Mn5S4Se in Cm / PBEsol (remark: not the ground state; without LO-TO splitting) / highest zone-center phonon 305 cm⁻¹
orthorhombic InGaPSb in Pmm2, keeping the InGaAsSb lattice / r2SCAN (remark: without LO-TO splitting) / highest zone-center phonon 300 cm⁻¹